## Si4Ge2CSn (space group P3m1), P3m1 order with 8% unlike pairs
DFT (PBE) results
remark: doubtful: it includes the strain energy of another functional's geometry
total energy with respect to the P3m1 configuration with 31% unlike-atom pairs: -54.46 meV atom⁻¹